{"compound": "Cu3Mo2O9(101) slab", "space_group": "Pnma, no. 62", "method": "r2SCAN", "ionization potential [eV]": 6.68}